DFT results

MS2 run on B2BaZn2 (I4/mmm) finished: DOS within ~0.2 eV of EF = 0.405 states/eV per atom